DFT results

Q: What does DFT-HSE06 give for the W-Mg pair (W_{Hf}–Mg_{Hf}) in monoclinic HfO2 (charge +1, spin 1/2, about C1 symmetry, nucleus: Hf with 7 O at 2.03 to 2.21 Å, 2.17 Å from the atom with the most spin) (remark: this charge is never the stable one)?
A: The net spin on the atom (in its Voronoi cell) is -0.011 electrons, the net s spin on the atom (in its PAW sphere) is -0.001 electrons, the net p spin on the atom (in its PAW sphere) is -0.001 electrons and the net d spin on the atom (in its PAW sphere) is -0.012 electrons.

Q: What does DD-PBE0 on HSE06 geometries give for Mo on Si's site in 4H-SiC in P63mc (4H polytype, charge -1, spin 3/2, on the quasi-cubic site of Si, about Cs symmetry, nucleus: Si with 4 C at 1.85 to 1.89 Å, 3.11 Å from the atom with the most spin, mean of 2 alike)?
A: The net spin on the atom (in its Voronoi cell) is 0.033 electrons.